Calculated properties

## Y5AuSe4(100) slab in I4/m, 18.1 Å thick
DFT-r2SCAN results
vacuum work function: 2.78 eV

## Ba2CaFeO6 in Fm-3m
DFT-PBEsol results
elastic tensor component C44: 48.49 GPa
maximum spin magnetic moment on a single atom: 2.199 μB
Poisson's ratio νH in the Hill approximation: 0.286
aggregate compressional wave velocity VP: 5.932 km/s
polycrystalline transverse sound velocity: 3.246 km/s
θD from elastic constants: 451.5 K

## SiP in P-3m1, neutral P vacancy, 36-atom cell
r2SCAN+D3(BJ) results
remark: doubtful
net spin magnetisation per cell: 1.002 μB

## TaSn3S4Se4 in Pm, two-dimensional structure, 1-layer-thick film
HSE06+D3(BJ) results
remark: doubtful
density of electronic states g(E) within roughly 0.2 eV on either side of the Fermi level: 0.192 states/eV per atom

## SnWMoS6 in Cm, two-dimensional structure, 1-layer-thick film
MACE-MPA-0+D3(BJ) (machine-learned potential) results
cleavage energy Ecl: 0.39 J m⁻²

## Sc3Rh4Zn in R-3m
PET-OMat-S (machine-learned potential) results
remark: without LO-TO splitting
maximum zone-center phonon frequency (no LO-TO splitting): 266 cm-1

## Ta in Im-3m, (311) surface, 4.5 Å film
DFT-r2SCAN results
density of electronic states g(E) within roughly 0.2 eV on either side of the Fermi level: 1.053 states/eV per atom

## L12 FePd3 in Pm-3m, Zn substituting for Pd, 1 in 24
DFT-PBEsol results
density of electronic states g(E) within roughly 0.4 eV on either side of the Fermi level: 1.000 states/eV per atom
degree of spin polarisation around EF: -55.58 %
net spin magnetisation per cell: 33.49 μB
maximum spin magnetic moment on a single atom: 3.318 μB

## Pb4SSe3 in P21/m
PET-OMAD-S (machine-learned potential) results
remark: without LO-TO splitting
maximum zone-center phonon frequency (no LO-TO splitting): 171 cm-1

## Mg3Cd3Zn2Se8 in P-4
HSE12 results
calculated largest spacing between adjacent energy levels near the Fermi level: 2.737 eV
calculated electronic gap between occupied and empty levels: 2.737 eV

## Au2CuIn(100) slab in I4/mmm, 6.3 Å thick
DFT (LDA) results
remark: doubtful: it includes the strain energy of another functional's geometry
specific surface energy: 1.41 J m⁻²

## InSbTe3 in Pnma, two-dimensional structure, 4L
r2SCAN+D3(BJ) results
hole effective mass mh* harmonically averaged over directions: 0.415 m_e

## Cs4IrRhBr10 in I4/mmm
PET-OMat-S (machine-learned potential) results
formation energy: -1.20 eV/atom

## Ca2ZnGa4Al3 in P-4m2, Ga_i (q = 0) center, 30-atom supercell
r2SCAN+D3(BJ)-ATM results
density of electronic states g(E) within roughly 0.4 eV on either side of the Fermi level: 0.243 states/eV per atom

## SrGe2O5 in C2/c, In_Ge center (6-fold site), 1 in every 8 substituted
DFT (LDA) results
remark: doubtful: it includes the strain energy of another functional's geometry
substitution energy E_sub: 2.04 eV

## LiAuP2 in C2/m, (010) surface, 4.8 Å film
r2SCAN+SOC results
remark: doubtful: it includes the strain energy of another functional's geometry
specific surface energy: 0.46 J m⁻²

## 4M-YSeF, P_Se center (site 1 of 4), with 6.25% phosphorus
DFT-PBEsol results
remark: doubtful
net spin magnetisation per cell: 0.333 μB
maximum spin magnetic moment on a single atom: 0.154 μB

## Hg7SeTe6 in Cm, Vac_Te (q = 0) center (site 1 of 6), 42-atom supercell
DFT-HSE06 results
calculated electronic gap between occupied and empty levels: 0.039 eV

## BiAs7Se12 in Pm
DFT-r2SCAN results
remark: doubtful
hole effective mass mh* harmonically averaged over directions: 1.146 m_e

## elpasolite Cs2NaBiCl6, Vac_Cs (q = 0) center, 30-atom supercell
DFT-r2SCAN results
mean radial shift ⟨Δr⟩ of the defect's first neighbours (negative if inward): 0.100 Å
maximum host-atom displacement: 0.161 Å

## BaSnO3 in R-3c
PBEsol+D3(BJ) results
calculated VBM–CBM gap: 0.83 eV
expt.: BaSnO3 (perovskite, Pm-3m): band gap 3.2 eV

## PbFCl-type BaFCl(100) slab, 6.5 Å thick
DFT-PBEsol results
electron affinity (EA): 1.14 eV

## Cu4Sn3Bi in Pmm2, Cd_Bi center, 1 in every 4 substituted
r2SCAN+SOC results
remark: doubtful: it includes the strain energy of another functional's geometry
substitution energy E_sub: -0.29 eV

## Sr2RuRhGe2 in P-4m2, neutral Sr vacancy, 24-atom cell, from the pure elements
DFT-HSE06 results
remark: doubtful: it includes the strain energy of another functional's geometry
formation energy: 1.85 eV

## TaW5Mo3 in P-1, W_Mo (q = 0) center (site 4 of 4), 36-atom supercell
DFT-HSE06 results
density of electronic states g(E) within roughly 0.4 eV on either side of the Fermi level: 0.337 states/eV per atom

## TaRu3Al2(110) slab in P4/mmm, 6.5 Å thick
DFT-r2SCAN results
vacuum work function: 4.76 eV

## CuHg2BS4 in I-4, (100) surface, 8.2 Å film
DFT-PBEsol results
specific surface energy: 0.69 J m⁻²

## Pt3TiTeSe7 in Cm, two-dimensional structure, 1-layer-thick film
rVV10 results
calculated min. direct gap: 0.711 eV

## Au2Sn2Sb(010) slab in Cmc21, 6.3 Å thick
DFT-HSE06 results
vacuum work function: 4.33 eV

## LaFeF6(001) slab in Fm-3m, 8.5 Å thick
DFT-r2SCAN results
net magnetic moment μ: 0.62 μB/atom

## La5GaAl2 in I4/mcm
DFT-HSE06 results
density of electronic states g(E) within roughly 0.4 eV on either side of the Fermi level: 0.798 states/eV per atom

## Sn2GeSi3N8 in C2/m, Sb_Si center (6-fold site), 1 in every 6 substituted
DFT-r2SCAN results
remark: doubtful
substitution energy E_sub: 4.49 eV